DFT results

According to HSE06+D3, Ge3Te4 (R-3m) has a net magnetization of 0.00 μB/atom.

According to derived from AMSET without the carriers' screening of phonons (r²SCAN's bands fitted to HSE06's, with spin-orbit coupling), and from the phonons' Boltzmann equation (r²SCAN), wurtzite-stannite Cu<sub>2</sub>CdGeS<sub>4</sub> (No. 31) has a maximum n-type thermoelectric figure of merit at 300 K using the computed κ<sub>L</sub> of 0.0273.

At the r²SCAN+rVV10 level, MgCd<sub>2</sub>Se<sub>2</sub>S (No. 36) shows a mass per unit volume of 4.61 g/cm³, an energy above the convex hull of competing phases of 42 meV/atom and a cohesive energy (E<sub>coh</sub>) of 3.17 eV per atom.

At the r²SCAN level, Ti<sub>5</sub>Tl (No. 155) shows a mean atomic volume of 18.0 Å³ per atom.

According to r²SCAN, the (001) surface of ThCo2Ge2 (I4/mmm) has a γ<sub>surf</sub> of 1.49 J/m².

At the r²SCAN level, CaHf<sub>4</sub>N<sub>5</sub> (No. 87) shows a mean atomic volume of 11.9 Å³ per atom.

According to HSE06, InSe<sub>2</sub> (No. 12) has a calculated smallest direct gap of 1.20 eV.

At the DD-r²SCANH with spin-orbit coupling level, ZnGa4As4S (R3m) shows a DD-r²SCANH direct–fundamental gap difference E<sub>g</sub>,dir − E<sub>g</sub> of 0.00 eV.